monoclinic CuCrP<sub>2</sub>S<sub>6</sub> (CCPS) (P2<sub>1</sub>/c) / r²SCAN+rVV10 / shear modulus 23 GPa / Young's modulus 57 GPa
MnFeSi2 (P21), (201) surface / r2SCAN / surface energy 1.98 J/m²
orthorhombic LiGaSn<sub>2</sub>O<sub>6</sub> (Pnn2) / r²SCAN+rVV10 / formation energy -2.02 eV per atom
cubic Nb<sub>3</sub>Ru (Fm-3m), H at an interstitial site / BEEF-vdW / change of the cell's net moment with one H atom added 0.00 μB
tetragonal Nb<sub>3</sub>B<sub>2</sub> (P4/mbm), O at an interstitial site / MS2 (remark: in a cell of 20 atoms) / binding energy of one added O atom 1.46 eV / volume that one added O atom takes up 7.6 Å³
pyrite-type germania / HSE06 / net magnetic moment 0.00 μB per atom
orthorhombic BeZnAsI (Pna2<sub>1</sub>), (010) facet / band alignment (HSE06, as a correction to r²SCAN+rVV10) (remark: about 0.3 eV more on a face of like energy; a learned potential puts a cut that couldn't be used 0.06 J/m² lower) / margin for making hydrogen at pH 7 by HSE06 1.01 eV
Ru3Sn (Cmcm) / LDA / calculated band gap 0.00 eV
monoclinic ZnGeO<sub>3</sub> (zinc metagermanate) (C2/c), neutral O vacancy, O-rich growth conditions / r2SCAN / formation energy 3.39 eV
rhombohedral CsGaAl<sub>2</sub>As<sub>2</sub>Te<sub>2</sub> (R3m) / HSE06+D3 / volume 28.5 Å³ per atom
tetragonal MgAl<sub>2</sub>Te<sub>4</sub> (I-42m), (001) facet / r²SCAN+rVV10 / surface energy 0.50 J/m²
LiTlCd2Te4 (Pmn21) / r²SCAN+rVV10 / volume 34.1 Å³ per atom
GdVSb17As5S36 (P1) / r²SCAN+rVV10 / calculated band gap 0.84 eV
monoclinic Tm<sub>2</sub>V<sub>61</sub>C<sub>60</sub>H<sub>3</sub> (C2/m) / r2SCAN / volume 9.1 Å³ per atom
hexagonal TiWC<sub>2</sub> (P6<sub>3</sub>/mmc), (10-11) facet / r2SCAN / surface energy 3.15 J/m²
Be2TeSe (Cmmm), (221) surface / r²SCAN+rVV10 / surface energy 0.52 J/m²